Simulation summary

amorphous HfO₂ with 6.7 OH/nm², reaction [C4H9S]* + Hf(MeCp)2Me2 → Me* + [C4H9S]Hf(MeCp)2Me (Hf(MeCp)2Me2 = dimethylbis(methylcyclopentadienyl)hafnium) at a full inhibitor layer of butanethiol (bound by BuSH + OH* → C4H9S* + H2O; 3.3 per nm²), 1.19 nm² supercell | ωB97M-V//r²SCAN+rVV10 (remark: not checked against measurements; in the adsorbed product the ligand only bridges to the surface; one patch of a glass that a learned potential made) | reaction energy (from the separated reactants to the adsorbed products) 0.18 eV